Calculated properties

At the DFT-PBEsol level, Sr2FeAsO6 [I4/m] (remark: not the ground state) shows a largest atomic spin magnetic moment of 3.833 μ_B.
At the DFT (LDA) level, the (1 1 0) surface plane of monoclinic V3S4 [C2/m] (12.2 Å film) (remark: not the ground state) shows a work function of 5.06 eV.
At the DFT-PBEsol level, a neutral Ge vacancy (4-fold site) in Nb4Pt5Ge5 [P1] (28-atom cell, from the pure elements) (remark: doubtful: it relaxed to a cell whose proportions differ from the given one's by over 8%) shows an energy of formation of 4.22 eV.
At the DFT-PBEsol level, the (001) surface of RbCuTe3 [C2/c] (15.4 Å film) shows a work function of 4.72 eV.
According to optB88-vdW, the (1 1 0) surface plane of tetragonal V2NbTa2C5 [I4/mmm] (4.3 Å film) (remark: doubtful: it includes the strain energy of another functional's geometry) has a surface energy of 1.81 J m⁻².
According to hybrid DFT (HSE06), the (1 0 0) surface plane of tetragonal Rb4IrO4 [I4/m] (12.2 Å film) (remark: not the ground state) has an EA of 1.03 eV.
At the DFT-PBEsol level, iridium replacing cobalt in tetragonal MgCoGe [P4/nmm] (1 in 8) shows an energy of substitution of -0.25 eV.
At the r2SCAN+SOC level, lead replacing germanium (site 3 of 3) in tetragonal Y2Pt3AlGe4 [P-4m2] (1 in 16) (remark: doubtful: it includes the strain energy of another functional's geometry) shows an energy of substitution of 1.42 eV.
According to DFT-PBEsol, MgZn2Se3 [I-4m2] has a C13 of 48.77 GPa, a C33 of 79.36 GPa, a C44 of 28.92 GPa, an isotropic Poisson ratio (VRH) of 0.330, a polycrystalline longitudinal sound velocity of 4.379 km/s and a v_t (polycrystal) of 2.204 km/s.
According to AM05, a neutral mercury antisite on the barium site in cubic RbBaHgBi [F-43m] (32-atom cell) has a theoretical widest DOS gap near the Fermi level E_F of 0.407 eV and a theoretical ε(lowest unoccupied) − ε(highest occupied) of 0.299 eV.
According to r2SCAN+D3(BJ)-ATM, a neutral vacant scandium site in a sheet of ScSeCl (36-atom cell) (remark: doubtful) has an EA of 6.48 eV.
At the hybrid DFT (HSE06) level, rhombohedral FrRuF6 [R-3m] shows a theoretical band gap of 3.83 eV.
According to DFT-PBEsol, the (11-20) surface plane of hexagonal La2PtSe [P63/mmc] (6.2 Å film) has an EA of 2.84 eV.
At the HSE06+D3(BJ) level, TiSe2 [P63/mmc] (remark: doubtful: it includes the strain energy of another functional's geometry) shows a formation energy from the elements of -1.21 eV per atom.
At the r2SCAN-L level, a 2D sheet of monoclinic ordered SnS0.25Se1.75 [Cm] (1 layer) (remark: doubtful) shows an ionization potential of 6.12 eV.
According to DFT (r2SCAN), trigonal Hg8N4ICl3 [P-3m1] (remark: doubtful: the cell and its end members may not have kept one structure) has a ΔH_mix relative to Hg2NCl (P63/mmc) and Hg2NI (P63/mmc) of 4.498 meV per atom.
At the DFT (r2SCAN) level, tetragonal Ca4Bi2Sb [I-42d] shows a lattice constant a of 9.559 Å and a c lattice constant of 9.645 Å.
At the DFT-PBEsol level, monoclinic Y2NiGe2 [C2/m] shows a mean density of states in a window of roughly ±0.4 eV centred on E_F of 0.653 states/eV per atom.
According to DFT-PBEsol, monoclinic ZrSiGe [Pm] has a mean density of states in a window of roughly ±0.4 eV centred on E_F of 0.300 states/eV per atom, a Voigt–Reuss–Hill shear modulus of 91.02 GPa, a Young's modulus (Voigt–Reuss–Hill average) of 220.2 GPa, a ΔH_mix relative to ZrSi2 (Cmcm) and ZrGe2 (Cmcm) of 15.78 meV per atom, an isotropic Poisson ratio (VRH) of 0.210 and a polycrystalline longitudinal sound velocity of 6.301 km/s.
According to DFT-PBEsol, selenium replacing antimony (site 4 of 6) in orthorhombic ordered In0.625Al0.375Sb [Amm2] (1 in 16) has an energy of substitution of -0.27 eV.
At the AM05 level, a neutral vacant palladium site (site 3 of 4) in orthorhombic TiMoPd6 [Pmm2] (32-atom cell, from the pure elements) (remark: doubtful: it includes the strain energy of another functional's geometry) shows an energy of formation of 2.34 eV.
According to DFT-PBEsol, the (0 1 0) surface plane of triclinic CuClI [P-1] (11.7 Å film) has a surface energy of 0.38 J m⁻².
At the DFT (r2SCAN) level, the (11-20) surface plane of rhombohedral LaYPS [R3m] (4.0 Å film) shows an average nearest-neighbor distance ⟨d_NN⟩ of 2.664 Å, a distance between the top and bottom atomic planes of the slab of 2.128 Å and a closest atom–atom distance of 2.622 Å.
Measurements on Nb2C (phase not stated) find a formation enthalpy of -186.3 kJ/mol (298 K). According to hybrid DFT (HSE06), α-Nb2C [Pnma] has a formation energy from the elements of -0.69 eV per atom.